Calculated properties

At the LAK level, TiReS4 (No. 164) shows a N(E) within ~0.4 eV of E_F of 0.458 states/eV per atom, a spin polarisation of the electronic states near the Fermi level of 37.06 % and a maximum spin magnetic moment on a single atom of 0.924 Bohr magnetons.

According to PBEsol, Mn3Pt7 (C2/m) (spins ferromagnetic) has a net spin moment of 1.21 μB per atom.

According to r2SCAN+rVV10, TaNb3Pt2Si4 (No. 8) (on the lattice of TaNb3Ni2Si4) has a N(E) within ~0.2 eV of E_F of 0.281 states/eV per atom.

At the r2SCAN+rVV10 level, HfPt2Se5Te (No. 8) shows a crystal density of 8.259 g/cm³, a mean nearest-neighbor separation of 2.545 Å, an a-axis lattice constant of 6.378 Å, a lattice parameter b of 11.07 Å, a cell parameter along the c axis of 6.532 Å and a lattice angle β of the conventional cell of 107.9 degrees.